Calculated properties

[r2SCAN+rVV10] bare Co(0001), S atom (bonded to 3 Co of the surface) of reacted COS (split into CO (on Co) and S (on Co)), coverage 1.19 per nm² (remark: other products may be lower): distance from S to the nearest surface Co atom = 2.18 Å, maximum bond length r_max(S–Co_surf) = 2.22 Å, vertical distance above the highest heavy atom of the adsorbate-free surface = 1.7 Å